We ran GGA-PBE on RuCo2NiSi8 (P2/m) (-1.2% biaxial strain in the (100) plane) and found that its cell parameter a is 6.774 Å, its cell parameter along the b axis is 3.785 Å, its unit-cell parameter c is 6.634 Å, its D_calc is 5.200 g cm⁻³, its average nearest-neighbour interatomic distance is 2.320 Å and its minimum first-shell distance around Co is 2.281 Å. We ran GGA-PBEsol on HfWO₄ (No. 123) (uniaxial strain ∥ [001]: +0.75%) and found that its cell parameter a is 3.535 Å, its unit-cell parameter c is 4.904 Å, its D_calc is 11.55 g cm⁻³, its average nearest-neighbour interatomic distance is 2.134 Å, its minimum first-shell distance around Hf is 2.178 Å and its longest Hf–X distance (X = first-shell neighbor) is 2.178 Å. When MnFeNi₆ (No. 123) is calculated with GGA-PBE, the cell parameter a is 3.559 Å, the unit-cell parameter c is 7.110 Å, the D_calc is 8.538 g cm⁻³, the average nearest-neighbour interatomic distance is 2.500 Å, the minimum first-shell distance around Mn is 2.516 Å and the longest Mn–X distance (X = first-shell neighbor) is 2.536 Å. When Pr2Cu9Mn3As7 (Pm) is calculated with GGA-PBE, the cell parameter a is 9.917 Å, the cell parameter along the b axis is 4.008 Å, the unit-cell parameter c is 9.929 Å and the β (conventional cell) is 120.0 °.